tetragonal Ni13Pd4PtIn6N4 [P4/mmm, tetragonal] by DFT-r2SCAN → calculated band gap 0.00 eV
tetragonal HfTi2O6 [I41/amd, tetragonal] by r²SCAN+rVV10 → calculated band gap 2.53 eV
hexagonal AlAs [P63, hexagonal] by DFT-HSE06 → calculated band gap 2.43 eV; vs measured: AlAs (zincblende, F-43m): band gap = 2.13 eV (300 K, indirect)
monoclinic ordered Sn0.1Si0.9 [Cc, monoclinic] by DFT-HSE06 → calculated band gap 1.02 eV
trigonal Hf2CI2 [P-3c1, trigonal] by DFT-HSE06 → calculated band gap 0.00 eV
monoclinic GdTiNbO6 [P21/c, monoclinic] by DFT-HSE06 → calculated band gap 4.94 eV
tetragonal Bi3O2S3 [I4/mmm, tetragonal] by DFT-HSE06 → calculated band gap 0.87 eV
hexagonal Cs3TeSe [P-6, hexagonal] by G0W0 with spin-orbit coupling → calculated band gap 3.00 eV
Mo2O5(SO4) [P-1] by HSE06+D3 → calculated band gap 2.64 eV
LiIn2AsTe2 [I-4m2] by DFT-HSE06 → calculated band gap 1.37 eV
Pd6PtAu2Cd9 [Cmmm] by DFT-r2SCAN → calculated band gap 0.00 eV
monoclinic Ca6Ge8SbO24 [C2, monoclinic] by DFT-r2SCAN → calculated band gap 1.73 eV
monoclinic BiAlS2 [P2/c, monoclinic] by HSE06 with spin-orbit coupling → calculated band gap 0.00 eV
monoclinic Cs2Rb3Na2Ag8V5O20 [C2, monoclinic] by DFT-HSE06 → calculated band gap 3.14 eV
orthorhombic BeCN2 [Cmc21, orthorhombic] by r²SCAN+rVV10 → calculated band gap 1.25 eV
tetragonal CuCd2AlTe4 [I-4, tetragonal] by DFT-HSE06 → calculated band gap 1.79 eV
monoclinic Cu2CdO4 [P2/c, monoclinic] by DFT-HSE06 → calculated band gap 1.66 eV
ZnTi2N3 [R3m] by DFT-r2SCAN → calculated band gap 0.00 eV
orthorhombic BaCl2 [Pnma, orthorhombic] by DFT-HSE06 → calculated band gap 6.35 eV
triclinic Li7Sr8Mg3Ga8Al14N31 [P1, triclinic] by DFT-HSE06 → calculated band gap 3.48 eV
cubic La2Te2O7 [Fd-3m, cubic] by DFT-r2SCAN → calculated band gap 1.78 eV
trigonal NaSr2CrO4(SO4)(OH) [P3121, trigonal] by DFT-PBEsol → calculated band gap 2.13 eV
trigonal Hf10TlGa3C6Bi [P3m1, trigonal] by DFT-r2SCAN → calculated band gap 0.00 eV
rhombohedral LiPd2Al4 [R-3m, rhombohedral] by DFT-r2SCAN → calculated band gap 0.00 eV
La2IrTa3O12 [P21] by G0W0 with spin-orbit coupling → calculated band gap 3.02 eV
triclinic ordered Rb0.125Na0.875CO2 [P1, triclinic] by r²SCAN+rVV10 → calculated band gap 3.65 eV
cubic Na4Al3Ge3HO12 [P-43n, cubic] by DFT-HSE06 → calculated band gap 4.78 eV
CsRhO2 [P63/mmc] by DFT-r2SCAN → calculated band gap 1.34 eV
Yb6Mg2Sb2Te5 [R-3m] by DFT-HSE06 → calculated band gap 1.07 eV
hexagonal CsB4CN3 [P63/mmc, hexagonal] by DFT-HSE06 → calculated band gap 2.20 eV
triclinic CrMoO6 [P-1, triclinic] by DFT-HSE06 → calculated band gap 3.15 eV
Cs3GdSc2O6 [P63/mcm] by r²SCANh → calculated band gap 3.67 eV